Q: What does r²SCAN give for an added sulfur atom in amorphous TiSi (in one cell, at the highest saddle of the easiest endless path, with nearby atoms Ti 2.26, Si 2.29, Ti 2.33, Ti 2.39, Ti 2.51, Ti 2.83 Å away) (remark: a learned potential made the glass)?
A: The S Bader charge is -1.52 e, the approximate partial volume of S is 24.4 Å³ and the largest single-atom displacement in the host matrix (species: Si) is 1.41 Å.

Q: What does PBEsol ΔSCF on r2SCAN+rVV10 geometries give for a C atom (bonded to 2 H and 2 C) of intact adsorbed EtCOOH on clean anatase TiO$_2$(101) surface (coverage = 0.86/nm2)?
A: The C 1s core-level binding energy (CLBE, from the surface's pre-adsorption vacuum level, aligned to one measured peak) is 291.07 eV.

Q: What does HSE06 (partly with r2SCAN force constants) + T-matrix and Boltzmann transport give for As on N's site in wurtzite InN [P63mc] (neutral, 1e20 defects/cm³) (remark: the same calculation in r2SCAN missed its lab check)?
A: The mode-averaged phonon-defect scattering rate at 0.5 THz with only the interatomic force constants (IFCs) perturbed is 0.012 ns⁻¹, the mode-averaged phonon-defect scattering rate at 1 THz with only the interatomic force constants (IFCs) perturbed is 0.28 ns⁻¹, the mode-averaged phonon-defect scattering rate at 1.5 THz with only the interatomic force constants (IFCs) perturbed is 2.9 ns⁻¹, the mode-averaged phonon-defect scattering rate at 2 THz with only the interatomic force constants (IFCs) perturbed is 33 ns⁻¹, the mode-averaged phonon-defect scattering rate at 3 THz with only the interatomic force constants (IFCs) perturbed is 54 ns⁻¹ and the mode-averaged phonon-defect scattering rate at 4 THz with only the interatomic force constants (IFCs) perturbed is 45 ns⁻¹.

Q: What does ωB97M-V/SMD//B3LYP-D4 give for the first transition state in the aqueous cleavage of the Si-O bond of Si-OH at a corner of the cube Si8O12, whose other corners bear H (a cluster model of SiO2) by HF2⁻ (3 further explicit waters, etchant at 1 mol/L, associative path; at this point: Si-F forms)?
A: The WBI of the Si–O bond to the leaving group is 0.77, the net atomic charge of the silicon centre from intrinsic atomic orbitals is 1.92 e, the charge of the departing O atom in the intrinsic atomic orbital basis is -0.91 e and the Wiberg bond order (WBO) of the forming silicon–fluorine bond is 0.21.

Q: What does HSE06 give for a complex of carbon on the oxygen site and scandium on the hafnium site in monoclinic HfO$_2$ (charge 0, spin 1/2, on the O site with 3 Hf at a mean 2.08 Å, about C1 symmetry, nucleus: Hf with 6 O at 2.01 to 2.29 Å and 1 C at 2.49 Å, 2.49 Å from the atom with the most spin) (remark: the isotropic part lacks core polarization)?
A: The ¹⁷⁷Hf Fermi contact hyperfine interaction is 82.3 MHz and the ¹⁷⁷Hf dipolar HFC A$_{dip}$ (A∥ = A$_{iso}$ + 2A_dip) is 6.85 MHz.

Q: What does optB88-vdW//rev-vdW-DF2 give for the splitting of surface-bound NH into adsorbed hydrogen and nitrogen atoms on Al/Ru-terminated RuAl(110) (remark: not checked against measurements)?
A: The reaction energy for separately adsorbed reactants and products is -0.08 eV.

Task: estimate the transition-state theory on PBEsol result for a single W adatom on monolayer h-BN under 3% of biaxial tension (remark: the same calculation in r2SCAN+rVV10 missed its lab check on barriers; functionals disagree on its spin; the prefactor is assumed, and may be tenfold off; only a scale, as the barrier is under 3 kT).
Answer: per-path rate constant for hopping in the lowest-barrier direction at 25 °C 1.2e+12 s⁻¹, per-path rate constant for hopping in the lowest-barrier direction at 100 °C 2e+12 s⁻¹, per-path rate constant for hopping in the lowest-barrier direction at 250 °C 4.2e+12 s⁻¹ and per-path rate constant for hopping in the lowest-barrier direction at 400 °C 6.7e+12 s⁻¹

Task: estimate the rev-vdW-DF2 result for Ir-substituted Ti$_5$Si$_3$(0001) (one Si replaced in the terminating Si/Ti plane) (remark: this method missed its lab check on pure metals; reference state: run without spin, though it may be magnetic).
Answer: segregation energy relative to the equivalent site 5.1 Å below the surface (negative if this site is favored) -0.21 eV

Q: What does TASK give for O vacancy close to the GaN(1$\bar{1}$00)/SiO$_2$ interface (site with 1 Ga and 1 Si neighbors in amorphous SiO$_2$, 0.7 Å away from interface 1) (remark: one site in one model; shallow levels aren't counted)?
A: The preferred charge state in the p-type limit (Fermi level at the GaN VBM) is 1 e and the q(E$_F$ = E$_{CBM}$), GaN is 0.00 e.

Task: estimate the harmonic transition-state theory on RPBE//rev-vdW-DF2 result for the reaction NHN* → NH* + N* on Pt(111).
Answer: log10 k$_{fwd}$ (s⁻¹) at 200 °C -8.4, log10 k$_{fwd}$ (s⁻¹) at 300 °C -4.7, log10 k$_{fwd}$ (s⁻¹) at 400 °C -2.0 and log₁₀(k_−1/s⁻¹), reverse step, per site with θ = 1 for each reacting adsorbate, T = 300 °C -7.7

Task: estimate the PBE0-D3(BJ)//ωB97X-D3(BJ) result for the vapor-phase conversion of WH(O)F$_3$ and BH$_3$ into WH$_2$(O)F$_2$ and BH$_2$F by exchange of ligands (remark: not checked against measurements).
Answer: relative enthalpy ΔH of the singlet TS in step 2 of 2 at 298 K (separated reactants as zero) -46.4 kJ/mol

Task: estimate the r2SCAN with semicore states result for an In atom (bonded to 6 O at 2.09 to 2.50 Å) in non-crystalline In-Zn oxide of metal composition In:Zn = 5:1 (quenched structure 6, no defects) (remark: such values missed their lab check, which had only other elements; a learned potential made the glass).
Answer: ¹¹⁵In quadrupolar coupling constant C_Q -276 MHz

Q: What does LAK on r2SCAN geometries give for an O atom (bonded to 3 Ga; 1.56 Å from the defect) at interstitial H (charge +1; as a hydroxyl; nearest metals Ga at 2.4 Å, Zn at 2.5 Å, Zn at 2.5 Å, Ga at 2.6 Å and Ga at 2.8 Å) in non-crystalline Ga-Zn oxide of metal composition Ga:Zn = 5:1 (remark: such values missed their lab check; a learned potential made the glass; the sign means little, as η is near 1)?
A: The ¹⁷O quadrupolar coupling constant C_Q is -3.57 MHz.

Q: What does LAK on r2SCAN geometries give for an In atom (with a share of the trapped electrons; neighbours O at 2.12, 2.14, 2.17 and 2.29 Å; nearest metal Ga at 2.66 Å; 1.8 Å from the defect) at an O vacancy (charge 0; the missing O was bonded to 1 In and 2 Ga; nearest metals Ga at 1.5 Å, In at 1.8 Å, Ga at 2.3 Å, Ga at 3.2 Å and Ga at 3.4 Å) in non-crystalline In-Ga oxide of metal composition In:Ga = 1:5 (remark: such values missed their lab check, which had only other elements; a learned potential made the glass)?
A: The ¹¹⁵In quadrupolar coupling constant C_Q is 378 MHz and the EFG asymmetry parameter η is 0.50.

Task: estimate the PBEsol on HSE06 geometries result for osmium on the gallium site in GaN (charge +2, spin 1/2, about Cs symmetry, nucleus: Ga with 4 N at 1.91 to 2.06 Å, 3.17 Å from the atom with the most spin, mean of 2 alike).
Answer: ⁶⁹Ga quadrupolar coupling constant C$_Q$ 35.2 MHz and site spin magnetisation (Voronoi-cell integration) 0.013 electrons

Q: What does r2SCAN+rVV10 give for a bilayer of H-MoSTe (Te-Mo-S from the bottom) on MoSe$_2$ in AbA BcB stacking (registry given bottom first, anions in caps, strained to a shared lattice constant a) (remark: not checked against measurements)?
A: The absolute Γ-point VBM position (referenced to the vacuum above) is -6.130 eV, the contribution of layer 1 from the bottom to the valence band maximum is 1 %, the contribution of layer 2 from the bottom to the valence band maximum is 99 %, the vacuum-aligned CBM at K (top-side vacuum reference) is -5.537 eV, the fraction of the CBM state localized on layer 1 from the bottom is 100 % and the fraction of the CBM state localized on layer 2 from the bottom is 0.00 %.